Calculated properties

Task: estimate the HSE result for Sc on Zr's site next to Si on Zr's site in monoclinic ZrO2 (space group P21/c) (remark: the host may rearrange around Sc_Zr–Si_Zr(+2); shallow levels aren't counted).
Answer: highest stable charge 2 e

Task: estimate the r2SCAN with HSE06 band edges result for a scandium-on-tellurium antisite defect (Sc$_{Te}$) in orthorhombic F1 O3 Sc1 Te1 (space group Pnna).
Answer: transition level above valence band (0/-1) 1.60 eV and transition level below conduction band (0/-1) 2.99 eV